Calculations on tetragonal Ra$_{2}$NbVO$_{6}$ in I4/mmm with r2SCAN+U yield an average atomic basin volume of radium from Bader analysis of 23.1 Å3, an average atomic basin volume of niobium from Bader analysis of 9.0 Å3, an average atomic basin volume of vanadium from Bader analysis of 8.3 Å3 and an average atomic basin volume of oxygen from Bader analysis of 12.5 Å3.
Calculations on hexagonal Ca$_{3}$CoIn$_{3}$Sn$_{2}$ in P$\bar{6}$2m with r2SCAN meta-GGA yield a free-carrier plasma frequency of 2.84 eV, a root-mean-square Fermi velocity of 5.89 ×10⁵ m/s, a ρ$_{0λ}$ product of 39.4 ×10⁻¹⁶ Ω m², an ω$_{p}$,min of 0.68 eV, a maximum Drude plasma frequency of 4.82 eV and a ρλ product along the best axis of 14.0 ×10⁻¹⁶ Ω m².
With r2SCAN meta-GGA, we obtain for triclinic Sr$_{2}$BiV$_{3}$O$_{11}$ in P$\bar{1}$ an electron occupation of the 2p subshell per oxygen atom of 4.9 and a normalized first moment of the occupied O 2p projected density of states about the VBM of -2.29 eV.
With r2SCAN+rVV10, we obtain for rhombohedral La$_{2}$Al$_{2}$Se in R$\bar{3}$m a compression modulus of 67 GPa.